Simulation summary

[HSE06] Cl6Cs2MnTl, (110)-oriented slab, thickness ≈ 8 Å, indices referred to the ordered cell, Br substituted for the outermost Cl: total magnetic moment per atom = 0.40 μB/atom
[TM] CuK2O2, (110)-oriented slab, thickness ≈ 11 Å, indices referred to the ordered cell, Hg substituted for the outermost Cu: total magnetic moment per atom = 0.10 μB/atom
[r2SCAN] Co2Ir3 [R-3m, #166]: total magnetic moment per atom = 0.88 μB/atom
[r2SCAN] Ti2CrIr [Fm-3m], (110) surface, 4.3 Å film: total magnetic moment per atom = 0.89 μB/atom